Simulation summary

| crystal | space group | method | result |
|---|---|---|---|
| Ni2CrO2(BO3) | Pbam | r2SCAN+U | effective mass of holes in the a direction 2.1 m₀; hole effective mass along c 2.3 m₀; effective hole mass parallel to b 18 m₀ |
| monoclinic Rb₆AlSb₃ | P2₁/m | r2SCAN+rVV10 | hole effective mass at 7° from the c* axis 1.1 m₀; effective hole mass parallel to b 2.3 m₀; hole eff. mass (7° from a) 2.4 m₀ |
| CsKZrSe3 | C2/c | r2SCAN+rVV10 | hole mass 14° off [101̄] 0.65 m₀; hole mass 10° off [101] 1.3 m₀ |
| orthorhombic IrSbSe | Pca2₁ | DFT (r2SCAN) | effective hole mass parallel to b 0.42 m₀; effective mass of holes in the a direction 0.50 m₀; hole effective mass along c 0.61 m₀ |
| tetragonal CuAuAl₂S₄ | I4̄2m | DFT (r2SCAN) | mh (∥ ab) 1.3 m₀; hole effective mass along c 1.0 m₀ |
| Fr2CuBrCl6 | I4/mmm | r2SCAN+rVV10 | mh (∥ ab) 0.79 m₀; hole effective mass along c 6.4 m₀ |
| tetragonal Sc₂O₂Te | I4/mmm | DFT (r2SCAN) | mh (∥ ab) 0.27 m₀; hole effective mass along c 7.4 m₀ |
| trigonal Tl₃PbMn₂Cl₉ | P3̄m1 | r2SCAN+U+rVV10 | mh (∥ ab) 2.2 m₀; hole effective mass along c 4.7 m₀ |
| LiTlPdF6 | P42nm | DFT (r2SCAN) | mh (∥ ab) 14 m₀ |
| SrLaFeSnO6 | Pc | r2SCAN+U | mh at 10° to [001] 2.4 m₀; effective hole mass parallel to b 3.0 m₀; effective mass of holes at 10° to the bc-plane normal 3.2 m₀ |
| tetragonal Cs₅AgO₂Se | P4/mmm | r2SCAN+rVV10 | mh (∥ ab) 1.3 m₀ |
| tetragonal AgCdFeF₆ | P4₂nm | r2SCAN+U | mh (∥ ab) 3.7 m₀ |